{"formula": "amorphous HfO₂ surface with an OH density of 6.7 nm⁻²", "case": "reaction O-H* + ZnEt2 → O-ZnEt* + C2H6 (ZnEt2 = diethylzinc), 1.19 nm² cell", "xc": "r²SCAN+rVV10", "remark": "one patch of a glass that a learned potential made", "product-state length of the newly formed Zn–O bond [Å]": 1.97}